Simulation summary

Q: What does transition-state theory on ωB97M-V//PBE0-D3(BJ) give for the gas-phase reaction NbBr5 + NH3 → NbBr4(NH2) + HBr (remark: not checked against measurements; the barrier from the reactants' complex may be much higher)?
A: The log10 of the rate per molecule in s⁻¹ under 100 Pa of the co-reactant (200 °C) is -1.7, the log10 of the rate per molecule in s⁻¹ under 100 Pa of the co-reactant (300 °C) is -1.0 and the log10 of the rate per molecule in s⁻¹ under 100 Pa of the co-reactant (400 °C) is -0.5.

Q: What does transition-state theory on ωB97M(2)//PBE0-D3(BJ) give for the gas-phase reaction Ge(hfac)2 + H2O → Ge(OH)(hfac) + Hhfac (hfac: hexafluoroacetylacetonato) (remark: not checked against measurements; the saddle lies below the separated products; the reactants first form a complex; the barrier from the reactants' complex may be much higher)?
A: The log10 of the rate per molecule in s⁻¹ under 100 Pa of the co-reactant (200 °C) is 1.5, the log10 of the rate per molecule in s⁻¹ under 100 Pa of the co-reactant (300 °C) is 1.6 and the log10 of the rate per molecule in s⁻¹ under 100 Pa of the co-reactant (400 °C) is 1.6.